First-principles data

Q: What does DFT-LDA give for perovskite BaTiO3 with 1 Y for Ti and 1 Nb for Ti in 8 formula units (lowest arrangement found, stress-free, space group Cm, pseudocubic axes a ≤ b ≤ c) (remark: the same calculation in r2SCAN+rVV10 missed its lab check; the cell is polar, so this may be a frozen ferroelectric's response)?
A: The wavenumber of the soft transverse optical phonon polarised along a is 114 cm⁻¹, the wavenumber of the soft transverse optical phonon polarised along b is 114 cm⁻¹, the polar soft-mode frequency ωSM along c is 135 cm⁻¹, the proportion of the ionic dielectric response along a arising from the soft phonon is 0.22, the Δε_soft/ε_ion along b is 0.22 and the fractional soft-mode contribution to ε_ion along c is 0.10.

Task: estimate the r2SCAN+rVV10 result for a Cl atom (bonded to Ga of the surface) of reacted SiH2Cl2 (split into ClH2Si (on O and Zn) and Cl (on Ga)) on bare, unpassivated amorphous InGaZnO4 (adsorbed at a surface density of 0.86 × 10¹⁴ per cm²) (remark: one small patch, and a learned potential made the glass; other products may be lower).
Answer: Cl–Ga bond length to the surface 2.14 Å and Δz above the uppermost heavy atom of the adsorbate-free surface -0.1 Å

Q: What does ωB97M-V//ωB97X-D3(BJ) give for gas-phase negative ion formation via e⁻ + TaO(NH2)2 → Ta(NH2)2⁻ + O (remark: not checked against measurements)?
A: The thermochemical threshold at 0 K is 7.87 eV.

Task: estimate the rev-vdW-DF2 result for the elementary step W(CO)4* + * → W(CO)3* + CO* on W(110) (remark: this method missed its lab check; the barrier may be far too high, as the path may not begin at the reactant's lowest pose).
Answer: activation energy from the adsorbed reactant 0.63 eV